Calculated properties

- Zn3Hg3S4Se2 (space group P1): DFT (LDA) (remark: doubtful: it includes the strain energy of another functional's geometry) energy relative to the composition-weighted average of Hg3S2Se and Zn3S2Se in their Cm forms 18.43 meV/atom